Computed values

We ran r²SCAN on B₆Mo₂V₃ in Cmmm and found that its V 3d contribution to N(EF) in states per eV per V atom is 1.15, its Mo 4d contribution to N(EF) in states per eV per Mo atom is 0.70 and its B 2p contribution to N(EF) in states per eV per B atom is 0.082.
We ran r²SCAN+rVV10 on Ca₃La₅Se₈ in R3̄m and found that its bare plasma frequency ωpl is 3.26 eV, its rms electron group velocity at EF is 5.06 ×10⁵ m/s, its ρ0 × λ is 25.0 ×10⁻¹⁶ Ω m², its minimum unscreened plasma frequency is 3.00 eV, its highest plasma frequency ωp in any direction is 3.38 eV and its product of bulk resistivity and mean free path (ρ0λ) along the optimal axis is 23.5 ×10⁻¹⁶ Ω m².